r²SCAN+rVV10 gives TlSrPS4 (space group Pnma, no. 62) a formation energy from the elements of -1.10 eV per atom.
r²SCAN + spin-orbit coupling gives electrons in Ag5PS4Cl2 (space group Amm2) a 900 K Seebeck coefficient when doped to 1e+18 carriers per cubic centimeter of -469 uV/K, a 900 K Seebeck coefficient when doped to 1e+19 carriers per cubic centimeter of -275 uV/K and a 900 K Seebeck coefficient when doped to 1e+20 carriers per cubic centimeter of -109 uV/K.
r2SCAN predicts that calcium metavanadate (space group C2/m, no. 12) has an average on-site force constant of Ca of 125 N/m, an average on-site force constant of V of 602 N/m and an average on-site force constant of O of 246 N/m.
r2SCAN predicts that pyrite-type magnesium fluoride has a band center of the strongest IR absorption of 365 cm-1, an IR intensity of the most intense mode of 472 km/mol, a sum of infrared (IR) band intensities of 845 km/mol and a largest ω_LO among the polar modes of 608 cm-1.
r2SCAN gives Sr2CaRhO6 (space group P21/c, no. 14) a Sr a-axis RMS displacement at 298 K of 0.094 angstrom, an rms vibrational amplitude of Sr in the b direction at 298 K of 0.093 angstrom, a r.m.s. amplitude of thermal vibration of Sr along the c-axis at T = 298 K of 0.093 angstrom, a Ca a-axis RMS displacement at 298 K of 0.074 angstrom, an rms vibrational amplitude of Ca in the b direction at 298 K of 0.073 angstrom and a r.m.s. amplitude of thermal vibration of Ca along the c-axis at T = 298 K of 0.075 angstrom.
r2SCAN predicts that AgMgAsO4 (space group I-4) (remark: signs depend on the cell's orientation) has a r13^ion of 3.33 pm/V, a r51^ion of 1.67 pm/V, a r63^ion of -0.59 pm/V and a r41^ion of -0.29 pm/V.
r2SCAN gives Sr3B6O11F2 (space group P21, no. 4) (remark: signs depend on the cell's orientation) a piezoelectric tensor component e34 of -0.17 C/m² and a piezoelectric tensor component e36 of 0.01 C/m².
r2SCAN predicts that Hf2Ag (space group I4/mmm) has a per cent change in a-axis length for a unit-cell volume change of 1 per cent of 0.32 and a % change in c per 1% change in cell volume of 0.36.
r²SCAN + spin-orbit coupling predicts that beta1-NiZn (space group P4/mmm, no. 123) (remark: The undoped crystal's own electrons and holes change the coefficient by 10 μV/K or more up to 10²¹ per cm³ at 300 K, up to 10²¹ at 600 K and up to 10²¹ at 900 K, and the second set's often at heavier doping and lower temperature too. Those values, of which some even have their sign reversed, hang on the overlap, and on giving electrons and holes the same relaxation time) has an intrinsic σ/τ along the a axis at room temperature of 630 ×10¹⁸ per Ω m s, an intrinsic σ/τ along the a axis at 600 K of 630 ×10¹⁸ per Ω m s, an intrinsic σ/τ along the a axis at 900 K of 630 ×10¹⁸ per Ω m s, an undoped electrical conductivity over relaxation time along the c axis at room temperature of 1300 ×10¹⁸ per Ω m s, an undoped electrical conductivity over relaxation time along the c axis at 600 K of 1300 ×10¹⁸ per Ω m s and an undoped electrical conductivity over relaxation time along the c axis at 900 K of 1300 ×10¹⁸ per Ω m s.
r²SCAN and HSE06 gives Gd3Lu13O24 (space group C2, no. 5) an elastic constant C46 of -0.5 GPa.
r2SCAN gives CaSF (space group Cmce, no. 64) (T = 600 K) a lattice contribution to the thermal conductivity of 2.0 W/(m K), an isotopically pure lattice thermal conductivity of 2.0 W/(m K), a κ_ph with boundary scattering for 100 nm grains of 1.8 W/(m K), a lattice thermal diffusivity α_L of 0.84 mm²/s, a C_V per unit volume of 2.34 MJ/(m³ K) and a mode-heat-capacity-weighted average anharmonic linewidth as a percentage of frequency of 6.5.
r²SCAN + spin-orbit coupling predicts that n-type carriers in WO(P2O7) (space group Pnma, no. 62) has a 300 K Seebeck coefficient when doped to 1e+18 carriers per cubic centimeter of -711 uV/K, a 300 K Seebeck coefficient when doped to 1e+19 carriers per cubic centimeter of -513 uV/K, a 300 K Seebeck coefficient when doped to 1e+20 carriers per cubic centimeter of -316 uV/K and a 300 K Seebeck coefficient when doped to 1e+21 carriers per cubic centimeter of -122 uV/K.